DFT results

Q: What does HSE (25% exact exchange in Si, 33% in Ge) defect energies with mass action give for gallium-doped Ge–50% Si alloy grown at 900 °C with a dopant concentration of 10^19.85 cm⁻³?
A: The log10 of the holes per cm³ is 19.85 and the supersaturation is -0.227 eV.

Q: What does r²SCAN+D4 give for Cu2ZnHfTe4 (P-42m)?
A: The volume is 28.2 Å³ per atom.

Q: What does r²SCAN give for NaNi2Si2 (I4/mmm)?
A: The formation energy is -0.30 eV per atom.

Q: What does PBEsol give for Si: the Si(001) surface with 2 F added, structure ab379c?
A: The energy from the start is -0.08 eV.

Task: estimate the r²SCAN result for K5InO4 (Pmmn).
Answer: formation energy -1.46 eV per atom

Task: estimate the GGA-PBEsol result for NbN-gated GaN with a 12-monolayer nitride barrier (layer sequence 9×Al, 1×In, 2×Al) and In in channel monolayer 3 at strain ε = −2% (remark: planes in order from the GaN).
Answer: sheet density 13.2 10¹²/cm², least buckling of a nitride plane 0.59 Å, depth of the electron gas 5.77 Å and subband splitting 1.12 eV

Q: What does r²SCAN+rVV10 give for the (01-12) surface of LiAgF6 (R-3)?
A: The semilocal ionisation energy is 10.42 eV and the semilocal electron affinity is 8.64 eV.

Task: estimate the r²SCAN+rVV10 result for AgGaSnS4 (I-4).
Answer: density 4.26 g/cm³, energy above competing phases 37 meV/atom and cohesive energy 3.68 eV/atom

Task: estimate the GGA-PBE result for KBaPt4 (F-43m).
Answer: calculated band gap 0.00 eV

Q: What does PBE barriers and bonds in kinetic Monte Carlo give for Rh/Rh(100) at 620 K and 0.5 ML/s?
A: The log10 of the islands per cm² is 12.55 and the seed left bare at 1 ML is 9.28 %.

Task: estimate the r²SCAN result for In2Ti5N4 (R-3m).
Answer: formation energy -1.46 eV per atom

Task: estimate the GGA-PBE result for Ca7Ni11In2 (P-3m1).
Answer: density 5.42 g/cm³, energy above competing phases 61 meV/atom, cohesive energy 3.70 eV/atom and states at Fermi level 1.02 per eV per atom